Computed values

Compound  Space group  Case  Theory  Work function φ [eV]
(100) InIr₂Zr surface  I4/mmm  8.6 Å film  r2SCAN+D3(BJ)-ATM  4.17